DFT results

1. PbBaTeO6 in P312, #149: GGA-PBEsol Hill-averaged shear modulus GH 33.09 GPa, Hill-averaged Young's modulus 87.47 GPa, elastic stiffness coefficient c11 168.0 GPa, elastic stiffness coefficient c12 92.88 GPa, elastic stiffness coefficient c13 47.43 GPa
2. CN in Pnnm: GGA-PBEsol Hill-averaged shear modulus GH 336.4 GPa, Hill-averaged Young's modulus 767.3 GPa, Hill-averaged Poisson ratio 0.141, isotropic aggregate VP 15.12 km s⁻¹, transverse acoustic velocity vT in polycrystalline form 9.777 km s⁻¹
3. Ni2Pt3Fe2 in I4mm, #107: PET-OMat-S (machine-learned potential) Hill-averaged shear modulus GH 79.33 GPa, Hill-averaged Young's modulus 187.5 GPa, elastic stiffness coefficient c11 237.4 GPa, elastic stiffness coefficient c12 1.42 GPa, elastic stiffness coefficient c13 63.21 GPa, elastic stiffness coefficient c33 155.0 GPa
4. HgCu2GeS3Se in Cm, #8: PET-OMAD-S (machine-learned potential) Hill-averaged shear modulus GH 24.31 GPa, Hill-averaged Young's modulus 65.55 GPa, Hill-averaged Poisson ratio 0.348, isotropic aggregate VP 4.203 km s⁻¹, transverse acoustic velocity vT in polycrystalline form 2.028 km s⁻¹, Debye temperature derived from elastic moduli 249.2 K
5. Nb3HfN2 in P4mm, #99, using the HfW3N2 cell parameters: PET-OMat-S (machine-learned potential) Hill-averaged shear modulus GH 111.6 GPa, Hill-averaged Young's modulus 298.4 GPa, elastic stiffness coefficient c11 448.3 GPa, elastic stiffness coefficient c12 259.3 GPa, elastic stiffness coefficient c13 218.4 GPa, elastic stiffness coefficient c33 454.5 GPa
6. AuRb4I2Cl in Imma, #74: PET-OMat-S (machine-learned potential) Hill-averaged shear modulus GH 5.00 GPa, Hill-averaged Young's modulus 12.72 GPa, Γ-point frequency of the computational cell's topmost phonon branch 94.23 cm⁻¹, energy difference ΔE with respect to the P2/m ordered configuration 2.371 meV atom⁻¹, Hill-averaged Poisson ratio 0.271, isotropic aggregate VP 2.088 km s⁻¹
7. ZrIr7 in Fm-3m: GFN1-xTB (tight binding) Hill-averaged shear modulus GH 94.97 GPa, Hill-averaged Young's modulus 240.9 GPa, elastic stiffness coefficient c11 269.6 GPa, elastic stiffness coefficient c12 125.0 GPa, elastic stiffness coefficient c44 114.0 GPa, Hill-averaged Poisson ratio 0.268
8. Zn2Ir2La in I4/mmm, #139: MACE-MPA-0 (machine-learned potential) Hill-averaged shear modulus GH 18.89 GPa, Hill-averaged Young's modulus 53.37 GPa, elastic stiffness coefficient c11 147.7 GPa, elastic stiffness coefficient c12 53.66 GPa, elastic stiffness coefficient c13 97.09 GPa, elastic stiffness coefficient c33 140.0 GPa
9. B3AlP3As in Pmm2, #25: PET-MAD-S 1.6 (machine-learned potential) Hill-averaged shear modulus GH 96.73 GPa, Hill-averaged Young's modulus 232.9 GPa, Hill-averaged Poisson ratio 0.204, Vickers hardness (empirical model) 14.61 GPa, isotropic aggregate VP 8.789 km s⁻¹, transverse acoustic velocity vT in polycrystalline form 5.362 km s⁻¹
10. In3Al5Cu4Cr2 in C2, #5: PET-OMat-S (machine-learned potential) Hill-averaged shear modulus GH 29.24 GPa, Hill-averaged Young's modulus 78.69 GPa, Hill-averaged Poisson ratio 0.345, isotropic aggregate VP 4.588 km s⁻¹, transverse acoustic velocity vT in polycrystalline form 2.229 km s⁻¹, Debye temperature derived from elastic moduli 290.7 K
11. ScMnGa in P4/nmm: r²SCAN (remark: doubtful) Hill-averaged shear modulus GH 46.24 GPa, Hill-averaged Young's modulus 116.4 GPa, elastic stiffness coefficient c11 112.2 GPa, elastic stiffness coefficient c12 86.95 GPa, elastic stiffness coefficient c13 38.41 GPa, elastic stiffness coefficient c33 171.3 GPa
12. Mg3Au8 in C2/m, #12: PET-OMat-S (machine-learned potential) Hill-averaged shear modulus GH 29.60 GPa, Hill-averaged Young's modulus 81.31 GPa, Hill-averaged Poisson ratio 0.373, isotropic aggregate VP 3.235 km s⁻¹, transverse acoustic velocity vT in polycrystalline form 1.454 km s⁻¹, Debye temperature derived from elastic moduli 187.1 K
13. Cr2Nb2CN2 in Imm2, #44: SevenNet-0 (machine-learned potential) Hill-averaged shear modulus GH 48.91 GPa, Hill-averaged Young's modulus 137.5 GPa, Hill-averaged Poisson ratio 0.405, isotropic aggregate VP 6.561 km s⁻¹, transverse acoustic velocity vT in polycrystalline form 2.619 km s⁻¹, Debye temperature derived from elastic moduli 397.5 K
14. NbLi3S2Se2 in Cmm2, #35: PET-OMat-S (machine-learned potential) Hill-averaged shear modulus GH 5.62 GPa, Hill-averaged Young's modulus 14.21 GPa, Hill-averaged Poisson ratio 0.266, isotropic aggregate VP 2.735 km s⁻¹, transverse acoustic velocity vT in polycrystalline form 1.545 km s⁻¹, Debye temperature derived from elastic moduli 165.3 K
15. cubic perovskite NpBaO3: GGA-PBEsol Hill-averaged shear modulus GH 56.12 GPa, Hill-averaged Young's modulus 147.3 GPa, elastic stiffness coefficient c11 239.8 GPa, elastic stiffness coefficient c12 76.26 GPa, elastic stiffness coefficient c44 43.43 GPa, Hill-averaged Poisson ratio 0.312
16. Ru2InP in Cmcm, #63: MACE-MPA-0 (machine-learned potential) (remark: doubtful: it relaxed to a cell whose proportions differ from the given one's by over 8%) Hill-averaged shear modulus GH 42.53 GPa, Hill-averaged Young's modulus 115.3 GPa, Hill-averaged Poisson ratio 0.356, isotropic aggregate VP 4.488 km s⁻¹, transverse acoustic velocity vT in polycrystalline form 2.122 km s⁻¹, Debye temperature derived from elastic moduli 286.4 K